Computed values

[DD-r2SCAN] AlN, Au(Al) center, net spin 2 μB at charge +2 and 3 μB at charge +1 (remark: such values missed their lab check): Eem^vert (e⁻ capture, initial q = +2) = 5.44 eV, Franck-Condon photoionization energy for hole release from charge +2 = 1.21 eV
[HSE06] beta-Si3N4 in P63/m, Si on N's site next to interstitial H, on the N site with 3 Si neighbours at a mean 1.74 Å, net spin 0 μB at charge +2 and 1 μB at charge +1, in a metastable form at charge +2 (remark: one charge is never the lowest (negative U); the pair isn't bound at some charges; such energies were too low in their lab check): Eem^vert (e⁻ capture, initial q = +2) = 2.56 eV, vertical photoionization energy for electron emission from charge state +1 = 5.67 eV, vertical luminescence energy for valence-band hole capture, initial defect charge +1 = 0.10 eV, Franck-Condon photoionization energy for hole release from charge +2 = 3.21 eV
[DD-r2SCAN] alpha-Al2O3 in R-3c, interstitial Ni, net spin 2 μB at charge +2 and 1 μB at charge +1 (remark: such values missed their lab check): Eem^vert (e⁻ capture, initial q = +2) = 2.53 eV, vertical photoionization energy for electron emission from charge state +1 = 5.71 eV, vertical luminescence energy for valence-band hole capture, initial defect charge +1 = 4.44 eV, Franck-Condon photoionization energy for hole release from charge +2 = 7.62 eV
[HSE06] zinc-blende ZnS in F-43m, Au on Zn's site, net spin 2 μB at charge +1 and 1 μB at charge 0 (remark: such energies were too low in their lab check): Eem^vert (e⁻ capture, initial q = +1) = 2.90 eV, vertical photoionization energy for electron emission from charge state 0 = 3.35 eV, Franck-Condon photoionization energy for hole release from charge +1 = 0.48 eV
[r2SCAN] m-HfO2, (H(i) + Ti(Hf)) complex, net spin 1 μB at charge 0 and 0 μB at charge -1, in a metastable form at charge 0 (remark: one charge is never the lowest (negative U); the host also self-traps holes; such energies were too low in their lab check): vertical luminescence energy for valence-band hole capture, initial defect charge -1 = 0.57 eV
[r2SCAN] rhombohedral LaAlO3 in R-3c, Fe on Al's site, net spin 4 μB at charge +1 and 5 μB at charge 0 (remark: such energies were too low in their lab check): Eem^vert (e⁻ capture, initial q = +1) = 2.32 eV, Franck-Condon photoionization energy for hole release from charge +1 = 2.07 eV
[HSE06] diamond cubic Si in Fd-3m, B on Si's site next to Pt on Si's site, net spin 1 μB at charge 0 and 0 μB at charge -1 (remark: such energies were too low in their lab check): Eem^vert (e⁻ capture, initial q = 0) = 0.34 eV, vertical photoionization energy for electron emission from charge state -1 = 0.52 eV, vertical luminescence energy for valence-band hole capture, initial defect charge -1 = 0.62 eV, Franck-Condon photoionization energy for hole release from charge 0 = 0.80 eV
[HISS] BN in F-43m, vacancy of B, net spin 2 μB at charge -1 and 1 μB at charge -2 (remark: such values missed their lab check): Eem^vert (e⁻ capture, initial q = -1) = 2.80 eV, vertical photoionization energy for electron emission from charge state -2 = 4.02 eV, vertical luminescence energy for valence-band hole capture, initial defect charge -2 = 2.63 eV, Franck-Condon photoionization energy for hole release from charge -1 = 3.85 eV
[HISS] alpha-quartz GeO2, N(O) center, net spin 1 μB at charge 0 and 0 μB at charge -1 (remark: such values missed their lab check): Eem^vert (e⁻ capture, initial q = 0) = 1.32 eV, vertical photoionization energy for electron emission from charge state -1 = 3.74 eV, vertical luminescence energy for valence-band hole capture, initial defect charge -1 = 3.17 eV, Franck-Condon photoionization energy for hole release from charge 0 = 5.59 eV
[HSE06] cubic Y2O3 in Ia-3, vanadium-on-Y substitution, on the Y site with 6 O neighbours at a mean 2.28 Å, net spin 2 μB at charge 0 and 3 μB at charge -1 (remark: the host also self-traps holes; such energies were too low in their lab check): vertical luminescence energy for valence-band hole capture, initial defect charge -1 = 2.78 eV, Franck-Condon photoionization energy for hole release from charge 0 = 5.34 eV
[HISS] wurtzite GaN in P63mc, Fe on Ga's site next to interstitial H, net spin 5 μB at charge +1 and 4 μB at charge 0, in a metastable form at charge +1 (remark: such values missed their lab check): Eem^vert (e⁻ capture, initial q = +1) = 1.59 eV, vertical photoionization energy for electron emission from charge state 0 = 3.64 eV, vertical luminescence energy for valence-band hole capture, initial defect charge 0 = 0.42 eV, Franck-Condon photoionization energy for hole release from charge +1 = 2.47 eV
[HSE06] 2H-MoS2 in P63/mmc, Cl(S) center, net spin 0 μB at charge +1 and 1 μB at charge 0 (remark: such energies were too low in their lab check): Eem^vert (e⁻ capture, initial q = +1) = 0.34 eV, vertical photoionization energy for electron emission from charge state 0 = 0.80 eV, vertical luminescence energy for valence-band hole capture, initial defect charge 0 = 0.53 eV, Franck-Condon photoionization energy for hole release from charge +1 = 1.00 eV
[HSE06] ZnO, (Va(Zn) + In(Zn)) complex, net spin 1 μB at charge 0 and 0 μB at charge -1 (remark: such energies were too low in their lab check): Eem^vert (e⁻ capture, initial q = 0) = 0.86 eV, vertical photoionization energy for electron emission from charge state -1 = 2.29 eV, vertical luminescence energy for valence-band hole capture, initial defect charge -1 = 0.25 eV, Franck-Condon photoionization energy for hole release from charge 0 = 1.69 eV
[DD-r2SCAN] Si2N2O in Cmc21, Cu on Si's site, net spin 1 μB at charge -2 and 0 μB at charge -3 (remark: such values missed their lab check): Eem^vert (e⁻ capture, initial q = -2) = 0.40 eV, vertical photoionization energy for electron emission from charge state -3 = 2.01 eV, vertical luminescence energy for valence-band hole capture, initial defect charge -3 = 6.04 eV, Franck-Condon photoionization energy for hole release from charge -2 = 7.64 eV
[HSE06] 4H-SiC, (F(C) + C(Si)) complex, on the hexagonal site of Si and the quasi-cubic site of C, net spin 0 μB at charge +3 and 1 μB at charge +2, in a metastable form at charge +3 (remark: such energies were too low in their lab check): Eem^vert (e⁻ capture, initial q = +3) = 1.93 eV, vertical photoionization energy for electron emission from charge state +2 = 2.62 eV, vertical luminescence energy for valence-band hole capture, initial defect charge +2 = 0.52 eV, Franck-Condon photoionization energy for hole release from charge +3 = 1.21 eV
[HISS] Ge, (S(Ge) + B(Ge)) complex, net spin 0 μB at charge +1 and 1 μB at charge 0 (remark: such values missed their lab check): Eem^vert (e⁻ capture, initial q = +1) = 0.34 eV, vertical photoionization energy for electron emission from charge state 0 = 0.87 eV, vertical luminescence energy for valence-band hole capture, initial defect charge 0 = 0.20 eV, Franck-Condon photoionization energy for hole release from charge +1 = 0.72 eV
[DD-r2SCAN] c-In2O3, Ca(In) center, on the In site with 6 O neighbours at a mean 2.18 Å, net spin 2 μB at charge +1 and 1 μB at charge 0 (remark: the same atoms are lower as another defect; such values missed their lab check): Eem^vert (e⁻ capture, initial q = +1) = 1.29 eV
[HISS] hexagonal La2O3, C(O) center, net spin 0 μB at charge +6 and 1 μB at charge +5, in a metastable form at charge +5 (remark: it has rearranged away from the named sites; one charge is never the lowest (negative U); an unsure charge correction; the host also self-traps holes; such values missed their lab check): vertical luminescence energy for valence-band hole capture, initial defect charge +5 = 2.42 eV, Franck-Condon photoionization energy for hole release from charge +6 = 4.86 eV
[DD-r2SCAN] low quartz (SiO2), (As(Si) + Al(Si)) complex, net spin 0 μB at charge 0 and 1 μB at charge -1 (remark: one charge is never the lowest (negative U); such values missed their lab check): Eem^vert (e⁻ capture, initial q = 0) = 0.24 eV, vertical photoionization energy for electron emission from charge state -1 = 6.32 eV, vertical luminescence energy for valence-band hole capture, initial defect charge -1 = 4.26 eV, Franck-Condon photoionization energy for hole release from charge 0 = 10.34 eV
[HSE06] InGaZnO4 in P2/m, (Sn(In) + N(O)) complex, with its cations ordered, on the In site with 6 O neighbours at a mean 2.19 Å and the O site with 3 In + 1 Zn neighbours at a mean 2.12 Å, net spin 2 μB at charge +2 and 1 μB at charge +1, in a metastable form at charge +1 (remark: one charge is never the lowest (negative U); the pair isn't bound at some charges; such energies were too low in their lab check): Eem^vert (e⁻ capture, initial q = +2) = 1.61 eV, Franck-Condon photoionization energy for hole release from charge +2 = 1.41 eV
[HSE06] HfZrO4 in Pc, Au on Hf's site, net spin 0 μB at charge -3 and 1 μB at charge -4 (remark: it has rearranged away from the named sites; one charge is never the lowest (negative U); the host also self-traps holes; such energies were too low in their lab check): vertical luminescence energy for valence-band hole capture, initial defect charge -4 = 3.76 eV
[HSE06] monoclinic ZrO2, Au(Zr) center, net spin 1 μB at charge +2 and 0 μB at charge +1, in a metastable form at charge +1 (remark: such energies were too low in their lab check): Eem^vert (e⁻ capture, initial q = +2) = 3.74 eV
[HISS] MgO, C(O) center, net spin 1 μB at charge +3 and 2 μB at charge +2, in a metastable form at charge +2 (remark: it has rearranged away from the named sites; one charge is never the lowest (negative U); such values missed their lab check): Eem^vert (e⁻ capture, initial q = +3) = 1.36 eV, vertical photoionization energy for electron emission from charge state +2 = 4.78 eV, vertical luminescence energy for valence-band hole capture, initial defect charge +2 = 3.03 eV, Franck-Condon photoionization energy for hole release from charge +3 = 6.45 eV
[HISS] zinc-blende GaAs in F-43m, Be on Ga's site next to a vacancy of Ga, net spin 0 μB at charge 0 and 1 μB at charge -1, in a metastable form at charge -1 (remark: the same atoms are lower as another defect; the spin is unsure; may be a broken-symmetry spin state; such values missed their lab check): Eem^vert (e⁻ capture, initial q = 0) = 0.91 eV, vertical photoionization energy for electron emission from charge state -1 = 1.49 eV, vertical luminescence energy for valence-band hole capture, initial defect charge -1 = 0.22 eV, Franck-Condon photoionization energy for hole release from charge 0 = 0.80 eV